Q: What does r²SCAN with hybrid band edges give for amorphous Al0.7Pr0.3O1.5 on 4H-SiC (remark: a learned potential made the glass; this method failed a lab check: barrier for electrons; 4f levels left out)?
A: The conduction-band offset ΔE_c (Al0.7Pr0.3O1.5 relative to 4H-SiC) is 0.919 eV.

Task: estimate the r²SCAN with HSE06 band edges result for Bi on AlGaSb2(110) (remark: this method failed a lab check: a barrier's change between two contacts on one III–V crystal; this method failed a lab check: a barrier's change between two nitrides or other such compounds on Si or Ge).
Answer: n-type SBH 0.76 eV and p-type SBH 0.09 eV

Q: What does r²SCAN+rVV10 give for R-3c Ga2O3 (0001) with a P-3m1 Sb2Te (0001) overlayer?
A: The shortest interfacial contact distance is 2.73 Å and the interfacial dipole is -0.57 eV.

Q: What does r²SCAN+rVV10 give for I4/mcm Cr5B3 (101) with a Pm-3m ScAl3 (110) overlayer?
A: The W_sep is 3.56 J/m2, the shortest interfacial contact distance is 2.08 Å and the contact potential difference Φ(ScAl3) − Φ(Cr5B3) is -0.82 eV.

Task: estimate the r²SCAN with hybrid band edges result for amorphous Ca0.8Si0.2O1.2 on monolayer WSe2 (remark: a learned potential made the glass; this method failed its lab check).
Answer: conduction-band offset ΔE_c (Ca0.8Si0.2O1.2 relative to WSe2) 2.798 eV and valence-band offset ΔE_v (barrier for holes) 1.356 eV

Q: What does r²SCAN+rVV10 with HSE06 band edges give for the P2_1/c As2Se3 (010)/F-43m HoNiSb (110) heterojunction (remark: 4f levels left out)?
A: The VBM of As2Se3 relative to HoNiSb is -0.90 eV and the CBM of As2Se3 relative to HoNiSb is 0.65 eV.

Q: What does dielectric-dependent PBE0 give for amorphous SiSnO4 on 4H-SiC (remark: a learned potential made the glass)?
A: The theoretical E_g of the dielectric is 5.559 eV.

Task: estimate the r²SCAN+rVV10 result for Cu(111) on YVO4(110) (zircon structure) (remark: this method failed a lab check: a work of adhesion's change between two substrates).
Answer: W_sep 0.68 J/m2, work of adhesion (limited to the metal's work of cohesion) 0.68 J/m2 and Young contact angle θ_Y 129 degrees